{"compound": "zincblende GeSi", "space_group": "#216", "system": "Ge-site Au, ordered model, charge -1, no free-carrier scattering", "method": "r²SCAN + T-matrix and Boltzmann transport", "remark": "this method missed its lab check on dopants that give free carriers; rough, as its electronic state depends on the k-points; the real, disordered material conducts heat much less well; sensitive to a small gap between the defect's levels", "threshold defect concentration (lowering the lattice thermal conductivity at 300 K by 10%) [cm⁻³]": 3.7e+17, "threshold defect concentration (lowering the lattice thermal conductivity at 300 K by 50%) [cm⁻³]": 1.1e+19}
{"compound": "amorphous In-Ga-Zn oxide (In:Ga:Zn = 4:1:1)", "system": "In atom (with a share of the trapped electrons; neighbours O at 2.15, 2.21, 2.24 and 2.35 Å; nearest metal Ga at 2.71 Å; 4.44 Å from the defect) at an O vacancy holding one H (charge -1; as H on metal; the missing O was bonded to 2 In and 2 Ga; nearest metals Ga at 1.8 Å, Ga at 2.2 Å, In at 2.3 Å, In at 2.3 Å and Ga at 3.4 Å)", "method": "LAK on r²SCAN geometries", "remark": "such values missed their lab check, which had only other elements; a learned potential made the glass; the structure isn't a minimum in HSE06; it may ionize in a larger cell; metals trap two of the electrons, and in HSE06 such forms are almost never as stable as charge +1", "quadrupole coupling C_Q of ¹¹⁵In [MHz]": -248, "field-gradient asymmetry η": 0.57}